First-principles data

compound	system	theory	remark	mixing energy relative to isostructural Sb2S3 and Bi2S3 sheets [meV atom⁻¹]
Bi3SbS6	sheet	PBE+D3(BJ)	doubtful: it includes the strain energy of another functional's geometry	12.42